At the HISS level, the SrHOCl(11-20) surface (P6_3mc) (4.1 Å film) (remark: doubtful: it includes the strain energy of another functional's geometry) shows a γ_surf of 0.44 J/m^2.
According to SOGGA, the Co3PtNi2(001) surface (I4_1/amd) (10.5 Å film) (remark: doubtful: it includes the strain energy of another functional's geometry) has a γ_surf of 2.99 J/m^2.
According to DFT-PBEsol, the ordered CuIn0.5Al0.5Te2(100) surface (I-42m) (15.2 Å film) has a γ_surf of 0.55 J/m^2.
According to HISS, the Y2ScZn(110) surface (P4mm) (7.3 Å film) (remark: doubtful: it includes the strain energy of another functional's geometry) has a γ_surf of 1.10 J/m^2.
At the DFT (r2SCAN) level, the ScNbRuRh(110) surface (F-43m) (8.9 Å film) shows a γ_surf of 1.79 J/m^2.
According to DFT-PBEsol, the Zn4Al(10-11) surface (R-3m) (9.6 Å film) has a γ_surf of 0.93 J/m^2.
According to DFT-PBEsol, the (110) surface of TaAu5 (C2/m) (8.3 Å film) has a γ_surf of 1.45 J/m^2.
According to hybrid DFT (HSE06), the Pd4Au3Al(100) surface (I4/mmm) (8.2 Å film) (remark: doubtful: it includes the strain energy of another functional's geometry) has a γ_surf of 1.23 J/m^2.
At the PET-MAD-S 1.6 (machine-learned potential) level, the rubidium tetrabromoaurate(001) surface (P2_1/c) (8.7 Å film) shows a γ_surf of 0.11 J/m^2.
At the r2SCAN+D3(BJ) level, the Ba6O5F(010) surface (C2/m) (5.8 Å film) shows a γ_surf of 1.27 J/m^2.
According to rev-vdW-DF2, the Ta5Ga3(101) surface (I4/mcm) (11.3 Å film) (remark: doubtful: it includes the strain energy of another functional's geometry) has a γ_surf of 2.48 J/m^2.
At the hybrid DFT (HSE06) level, the Ta3MoN4(110) surface (P2/m) (5.0 Å film) (remark: doubtful: it includes the strain energy of another functional's geometry) shows a γ_surf of 2.26 J/m^2.
According to DFT-PBEsol, the (11-20) surface of In3GaN4 (R-3m) (4.8 Å film) has a γ_surf of 1.77 J/m^2.
At the PET-MAD-S 1.6 (machine-learned potential) level, the SrRhGa(100) surface (P4/nmm) (17.4 Å film) shows a γ_surf of 0.97 J/m^2.
At the DFT-PBEsol level, the Rb3NiO2(100) surface (P4_2/mnm) (12.5 Å film) shows a γ_surf of 0.40 J/m^2.
At the hybrid DFT (HSE06) level, the famatinite-type In0.25Ga0.75N(100) surface (4.6 Å film) shows a γ_surf of 2.23 J/m^2.
According to vdW-DF2, the ScGaAl2O6(10-10) surface (P-3m1) (5.4 Å film) (remark: doubtful: it includes the strain energy of another functional's geometry) has a γ_surf of 1.10 J/m^2.
According to DFT (LDA), the Ca2RuH6(111) surface (Fm-3m) (8.2 Å film) (remark: doubtful: it includes the strain energy of another functional's geometry) has a γ_surf of 0.72 J/m^2.
At the hybrid DFT (HSE06) level, the BaPt2In(10-10) surface (P6_3/mmc) (12.0 Å film) (remark: doubtful: it includes the strain energy of another functional's geometry) shows a γ_surf of 1.16 J/m^2.
According to hybrid DFT (HSE06), the NiAu2Sb6(11-20) surface (P-31m) (10.2 Å film) (remark: doubtful: it includes the strain energy of another functional's geometry) has a γ_surf of 0.56 J/m^2.
According to DFT (r2SCAN), the V3Mo2Cr4(10-10) surface (P-3m1) (14.4 Å film) has a γ_surf of 3.48 J/m^2.
At the CHGNet 0.3.0+D3(BJ) (machine-learned potential) level, the (11-20) surface of LaNiO6I (P312) (5.2 Å film) shows a γ_surf of 1.06 J/m^2.
According to AM05, the La3Pt2In3(10-10) surface (P-62m) (6.7 Å film) (remark: doubtful: it includes the strain energy of another functional's geometry) has a γ_surf of 1.27 J/m^2.
According to HSEsol, the LaIrZn(11-20) surface (P-6m2) (10.8 Å film) (remark: doubtful: it includes the strain energy of another functional's geometry) has a γ_surf of 1.22 J/m^2.
According to DFT (LDA), the (11-20) surface of LiBaAlF6 (P312) (10.3 Å film) (remark: doubtful: it includes the strain energy of another functional's geometry) has a γ_surf of 0.68 J/m^2.
According to MACE-MPA-0 (machine-learned potential), the V4Ru3Co(110) surface (P4/mmm) (6.3 Å film) has a γ_surf of 2.01 J/m^2.
At the r2SCAN+D3(BJ) level, the CaRh2GaSi(100) surface (I4mm) (6.2 Å film) shows a γ_surf of 1.99 J/m^2.
According to DFT (r2SCAN), the (010) surface of Sc4FeGa (C2/c) (11.5 Å film) has a γ_surf of 0.91 J/m^2.
According to hybrid DFT (HSE06), the WAl(110) surface (P4/nmm) (11.5 Å film) (remark: doubtful: it includes the strain energy of another functional's geometry) has a γ_surf of 2.16 J/m^2.
According to hybrid DFT (HSE06), the (11-20) surface of BaSbAs (P3m1) (7.2 Å film) (remark: doubtful: it includes the strain energy of another functional's geometry) has a γ_surf of 0.30 J/m^2.
At the PET-MAD-S 1.6 (machine-learned potential) level, the (100) surface of Pb4CdS3Se2 (I4mm) (6.3 Å film) shows a γ_surf of 0.54 J/m^2.
At the HISS level, the (11-20) surface of InSiO3 (P-31m) (9.5 Å film) (remark: doubtful: it includes the strain energy of another functional's geometry) shows a γ_surf of 1.05 J/m^2.